Calculated properties

Within r2SCAN, zincblende boron phosphide (space group F-43m) ((001) in-plane biaxial strain of +1.2%) is found to have a conduction-band effective mass of 0.31 m_e. When unstrained BP (zincblende, F-43m) is measured, the electron mass is 0.67 m_e (300 K).
Within r2SCAN, vacancy-ordered double perovskite Rb2TiCl6 (space group Fm-3m) (remark: doubtful) is found to have a conduction-band effective mass of 2.66 m_e.
CaO3Zn2 (space group I4/mmm) was studied in AM05, where its conduction-band effective mass equals 0.21 m_e.
SrFI (space group P4/nmm) was studied in GLLB-SC, where its conduction-band effective mass equals 0.47 m_e.
rocksalt barium telluride (space group Fm-3m) ((001) in-plane biaxial strain of -1%) was studied in PBEsol (remark: doubtful), where its conduction-band effective mass equals 0.33 m_e.
Within PBE+D3, AlAs (aluminum arsenide) (under an applied pressure of 4 GPa) is found to have a conduction-band effective mass of 0.31 m_e. When AlAs (zincblende, F-43m) at ambient pressure is measured, the electron mass is 0.35 m_e (300 K).
AlBN2 (space group P-4m2) ([001], [100] shear strain component = +1.5%) was studied in PBE, where its conduction-band effective mass equals 0.41 m_e.
Within PBEsol, rorisite (CaFCl) (space group P4/nmm) is found to have a conduction-band effective mass of 0.63 m_e.
cubic diamond (carbon) was studied in revPBE, where its conduction-band effective mass equals 0.40 m_e. Experimentally, C (Fd-3m) has an electron mass of 0.386 m_e (diamond, single crystal, conductivity, time-resolved cyclotron resonance).
NaInO2 (space group R-3m) (-2.25% uniaxial strain along [0001], other dimensions held) was studied in GLLB-SC, where its conduction-band effective mass equals 0.37 m_e.
As2CLi2 (space group I4/mmm) was studied in PBEsol (remark: doubtful), where its conduction-band effective mass equals 0.21 m_e.
rocksalt cesium fluoride (space group Fm-3m) (under an applied pressure of 2 GPa) was studied in PBE, where its conduction-band effective mass equals 0.41 m_e.
chalcopyrite-type LiN2P was studied in PBEsol, where its conduction-band effective mass equals 0.44 m_e.
K2NiF4-type barium orthostannate (+1.6% [001] uniaxial strain) was studied in WC, where its conduction-band effective mass equals 0.38 m_e.
Si5Sn (space group I-4m2) was studied in LDA (remark: doubtful: the gap is so narrow that the bands may be inverted), where its conduction-band effective mass equals 0.27 m_e.
C2GeSi (space group R3m) (biaxially strained by +2.4% in the (0001) plane, cell otherwise fixed) was studied in PBEsol, where its conduction-band effective mass equals 0.32 m_e.
Within PBEsol, BeH2 (beryllium hydride) (space group P3121) is found to have a conduction-band effective mass of 0.58 m_e.
Within PBEsol, spinel cadmium thioaluminate is found to have a conduction-band effective mass of 0.34 m_e.
Within LDA, KNa2CuO2 (space group I4mm) (at 4 GPa) (remark: doubtful) is found to have a conduction-band effective mass of 0.93 m_e.
rocksalt lithium chloride (under an applied pressure of 6 GPa) was studied in r2SCAN, where its conduction-band effective mass equals 0.41 m_e.
Within PBE+D3(BJ)+SOC, AlGaP2 (space group P3m1) is found to have a conduction-band effective mass of 0.29 m_e.
LiIS3 (space group P63) was studied in PBEsol (remark: doubtful), where its conduction-band effective mass equals 0.68 m_e.
Within PBEsol, GaInN2 (space group P3m1) (biaxially strained by +2.4% in the (0001) plane, cell otherwise fixed) (remark: doubtful: the gap is so narrow that the bands may be inverted) is found to have a conduction-band effective mass of 0.03 m_e.
Within PBE, AgPN2 (space group I-42d) is found to have a conduction-band effective mass of 0.43 m_e.